Q: What does DD-PBE0 on HSE06 geometries give for Zr on Si's site in α-quartz SiO2 (P3221) (charge -1, spin 1/2, about C2 symmetry, nucleus: Zr with 4 O at 2.00 to 2.02 Å, part of the defect and with the most spin) (remark: hardly checked against measurements for such a metal; a lower, rearranged state exists; the orbital term is left out, and may be large; the isotropic part lacks core polarization)?
A: The axial hyperfine parameter b of ⁹¹Zr (defined by A∥ = a + 2b) is -4.05 MHz.

Q: What does hybrid DFT (HSE06) give for the point defect Irᵢ in 4H-carborundum (energetically preferred configuration in each charge state) (remark: not checked against measurements)?
A: The P_min (q = -1, EF at VBM), lowest principal value of the elastic dipole tensor Pij (P > 0 for expansion) is 20.3 eV, the intermediate principal double-force moment of the defect (elastic dipole, positive = expansive), charge -1, Fermi level at the top of the valence band is 25.7 eV and the most positive principal value of the elastic dipole tensor for charge state -1, Fermi level pinned at the VBM (positive for an expansive defect) is 40.6 eV.

Task: estimate the HSE06 on r²SCAN geometries result for an O atom (bonded to 3 In and 1 Zn; 3.23 Å from the defect) at an O vacancy holding one H (charge -1; as H on metal; the missing O was bonded to 3 In; nearest metals In at 1.5 Å, In at 2.2 Å, Ga at 2.5 Å, In at 2.7 Å and In at 3.5 Å) in amorphous In-Ga-Zn oxide (In:Ga:Zn = 3:1:2) (remark: such values missed their lab check; a learned potential made the glass; it may ionize in a larger cell; metals trap two of the electrons, and in HSE06 such forms are almost never as stable as charge +1; includes a lasting rearrangement of the glass).
Answer: ¹⁷O C_Q 2.36 MHz

Q: What does RPBE//rev-vdW-DF2 give for the elementary step *SiN → *N + *Si on the Al-terminated (001) surface of θ-phase CuAl₂ (remark: the saddle has no imaginary mode on a rigid slab)?
A: The energy barrier for the surface reaction from the adsorbed initial state is 0.30 eV.